Simulation summary

Crystal	Case	Theory	Remark	BE(Cu 2p3/2) relative to the Fermi edge with single-line experimental calibration [eV]	EB(Cu 2p3/2) − EB(substrate Cu 2p3/2) [eV]	Initial-state contribution to the Cu 2p3/2 core-level shift relative to the substrate peak [eV]	ΔBE_final(Cu 2p3/2) vs. substrate peak [eV]
bare Cu(111) slab	surface Cu atom (bonded to H and 9 Cu, and to O of the adsorbate; 0.2 Å above the adsorbate-free surface's top heavy atom) beside the adsorbed product of the step OH* → O* + H* (earlier: OH is adsorbed alone), surface concentration Γ = 1.14 nm⁻²	r²SCAN ΔSCF on r²SCAN+rVV10 geometries	the product may have lower forms	932.46	-0.34	-0.08	-0.26